1. (11-20)-oriented trigonal AlAs3GaIn surface [P3m1, #156], 4.1 Å thick film: PBE+D3(BJ) conduction band minimum below the vacuum level 3.48 eV
2. orthorhombic Mo5N8Nb3 [Pmm2, #25], neutral Mo vacancy (site 4 of 4), 32-atom cell, chemical potentials of the pure elements: GGA-PBE formation energy 1.96 eV
3. pyrite-type PdSe2, neutral Pd vacancy, 24-site supercell: GGA-PBEsol mean radial shift ⟨Δr⟩ of the defect's first neighbours (negative if inward) 0.001 angstrom, largest displacement of a host atom 0.075 angstrom
4. monoclinic As2Cl2NbV [P2/m, #10]: GGA-PBEsol lattice parameter a 5.908 angstrom, lattice parameter b 3.267 angstrom, length of lattice vector c 6.481 angstrom
5. GeSi3O8 [C2], neutral Ge-on-Si antisite (site 1 of 2), 24-atom cell, from the pure elements: r²SCAN (remark: doubtful: the cell isn't fully relaxed) formation energy 3.84 eV
6. Rh3Te4 [C2/m], (001) surface, 5.9 Å film: GGA-PBEsol surface energy γ 1.23 J/m²
7. (110)-oriented chalcopyrite CuGaSe2 surface, 4.0 Å thick film: GGA-PBEsol nearest-neighbor distance averaged over all atoms 2.339 angstrom, z_max − z_min of the slab's atomic positions 2.805 angstrom, closest atom–atom distance 2.317 angstrom
8. (11-20)-oriented hexagonal C2MoTa surface [P-6m2, #187], 5.9 Å thick film: GGA-PBEsol surface energy γ 3.32 J/m²